[r2SCAN] Hf3Zr6N (Cmc21): DOS(EF) (with SOC) = 0.67 per eV per atom, E_coh (SOC) = 6.05 eV per atom
[r2SCAN] TiAgZnIn (P4mm): titanium 3d occupation number per atom = 3.1, mean energy of the filled titanium 3d states measured from the Fermi level = -1.63 eV, silver 4d occupation number per atom = 9.8, mean energy of the filled silver 4d states measured from the Fermi level = -5.35 eV, zinc 3d occupation number per atom = 10, mean energy of the filled zinc 3d states measured from the Fermi level = -7.57 eV
[r2SCAN+rVV10] Y8BTe4Se3 (R-3m): wavelength of the dip in R(λ) = 410 nm, R at the reflectance dip = 21 %
[r2SCAN] La8In (C2/m): absorptive part of the interband relative permittivity at 0.5 eV = 111, absorptive part of the interband relative permittivity at 0.75 eV = 69, absorptive part of the interband relative permittivity at 1 eV = 55, absorptive part of the interband relative permittivity at 1.25 eV = 43, absorptive part of the interband relative permittivity at 1.5 eV = 35, absorptive part of the interband relative permittivity at 2 eV = 24
[r2SCAN+rVV10] KPmIn2I6 (R3) (remark: 4f levels left out): formation energy relative to the convex hull = 67 meV/atom, crystal density = 4.30 g/cm^3, formation enthalpy with spin-orbit coupling = -1.131 eV per atom
[r2SCAN] LaMg2Pd2Ga2 (R-3m): Bader partial charge averaged over La sites = 1.51 e, Bader partial charge averaged over Mg sites = 1.52 e, Bader partial charge averaged over Pd sites = -1.84 e, Bader partial charge averaged over Ga sites = -0.43 e
[r2SCAN] Sr3Cu4Si2 (C2/m): energy width ΔE of the hyperbolic window = 0.00 eV, average interband contribution to Im(ε) in the 800–2500 nm range = 27
[r2SCAN+rVV10 shifted to the HSE06 gap] CsSmTe2 (R-3m): long-wavelength refractive index = 2.48, electronic dielectric constant = 6.13, refractive index at a wavelength of 589 nm = 2.79, birefringence Δn at long wavelengths = 0.125, Δn at 589 nm = 0.240, direct-transition absorption onset at α = 1 × 10⁴ cm⁻¹ = 2.70 eV
[r2SCAN] BaCa2LaAg4 (R-3m): ΔHf = -0.26 eV per atom
[r2SCAN] YNbRu2 (Fm-3m): shear elastic modulus = 67.7 GPa, tensile modulus = 181 GPa, Poisson's ratio = 0.33, crystal density = 9.19 g/cm^3, bulk modulus −V(∂P/∂V) = 180 GPa, universal anisotropy = 0.92
[r2SCAN] CoNiSi4 (R-3m): absorptive part of the interband relative permittivity at 0.5 eV = 15, absorptive part of the interband relative permittivity at 0.75 eV = 26, absorptive part of the interband relative permittivity at 1 eV = 8.2, absorptive part of the interband relative permittivity at 1.25 eV = 5.7, absorptive part of the interband relative permittivity at 1.5 eV = 5.5, absorptive part of the interband relative permittivity at 2 eV = 6.7
[r2SCAN+rVV10] C4H6O4Zn (P21/c): elastic constant C46 = -1.1 GPa
[r2SCAN+U] Mg2Co3O8 (P63mc): V/N = 9.8 Å^3/atom
[r2SCAN] Cu2TiTe3 (C2/m): elastic constant C46 = 0.4 GPa
[r2SCAN] La2AgAu4Si3 (P-4m2): DOS(EF) (with SOC) = 0.47 per eV per atom
[r2SCAN+rVV10] La3MgAlSe7 (P63): Pugh's ductility index (B/G) = 2.02, longitudinal sound velocity = 4.00 km/s, transverse sound velocity = 2.19 km/s, average speed of sound = 2.44 km/s, Debye temperature = 246 K, minimum lattice thermal conductivity κ_min = 0.53 W/(m K)